DFT results

- CaI8Na3Tl3 in R-3m: r2SCAN+rVV10 field gradient Vzz (Ca) 0.188 ×10²¹ V/m², field gradient's asymmetry (Ca) 0.00, quadrupole coupling size (Ca) 0.186 MHz, highest NQR line (Ca) 0.040 MHz
- MnNpO4 in Cmmm: r2SCAN+U magnetisation 0.93 T, spin polarisation at Fermi level 100 %